Calculations on thermal ALD of Mo on Mo(110) from MoOCl3, then SiH4 (doses: 10 Pa for 2 s then 100 Pa for 10 s, with 5 s purges) with a mean-field microkinetic model on rev-vdW-DF2 (worse than guessing on published processes) (remark: this model missed its lab check; some by-products' volatility is assumed; saturation is unsure, as dense layers rebuild the surface; by-products leave only because the model's crowding weakens their binding; unlimited, CVD-like growth from an endless supply of gas, with solid Si favoured; may be a numerical spike) yield a net Mo growth per cycle (200 °C) of 0.74 atoms/nm².